Within rVV10, ZrSe$_{3}$ (space group P2$_{1}$/m) (+2% uniaxial strain along [010]) is found to have a theoretical bandgap energy of 0.5 eV. As measured, unstrained ZrSe3 (ZrSe3 type, P21/m) has an optical gap of 1.25 eV. Within HSEsol, BaRuO$_{3}$ (space group Imma) (on the lattice of SrRuO3) is found to have a theoretical bandgap energy of 0.0 eV. Within DFT-PBE, ordered CdS$_{0.125}$Se$_{0.875}$ (space group Pm) (+2.25% shear strain between [100] and [001]) is found to have a theoretical bandgap energy of 0.8 eV. Cd$_{2}$HfSnO$_{6}$ (space group I4/m) was studied in HSE06@PBE, where its theoretical bandgap energy equals 2.5 eV.